Formula, Symmetry, System, Theory, Remark, Result
WVS4, P-6m2, "neutral Li interstitial, 24-atom cell", LDA, "doubtful: the cells may differ in a second way, such as a distortion that only some of them made, so their differences needn't come from the stated change", density of states within about 0.4 eV of the Fermi level 0.341 states/eV per atom
YLuSi2O7, C2, -, mBJ, -, calculated band gap 7.05 eV
Fe2CoNi, Pmmm, "(110) surface, 6.1 Å film", r²SCAN, -, work function 4.98 eV
cubic SrTiO3, -, "neutral Sr vacancy defect, 40-atom cell, from the pure elements", GGA-PBEsol, -, formation energy 8.75 eV
ScAlN2, R-3m, "(11-20) surface, 7.6 Å film", HSE, -, calculated smallest direct gap 1.614 eV
In2Ga5P7, Imm2, "Hf substituting for In, 1 in 4", GGA-PBEsol, "doubtful: the moment doesn't fit the electron count, so bands are partly filled on this k-mesh", net spin moment of the cell 0.556 μB; largest spin moment on one atom 0.133 μB
C3 Hf1 Ta2, "Immm, orthorhombic", -, vdW-DF-C09, -, density of states within about 0.4 eV of the Fermi level 0.263 states/eV per atom
(100)-oriented Nb1 Sc1 Si2 surface, "Pmn2_1, orthorhombic", 7.4 Å film, rVV10, -, work function 4.04 eV
MgSiO3, -, "(001) film, about 7 Å thick, with Se for the outermost O", HSE06@PBE, -, ionization energy 5.52 eV
NaBiAsBr, R3m, "sheet, 2 layers", HSEsol, "doubtful: the step to a band edge, which was taken from another method's bands, may not hold here", work function 3.29 eV
Sc2AlN3, I4/mmm, "(110) surface, 6.6 Å film", r2SCANh, -, calculated band gap 1.96 eV
guanajuatite (Bi2Se3), -, "atomically thin sheet, 2 layers", rVV10, -, electron affinity 4.60 eV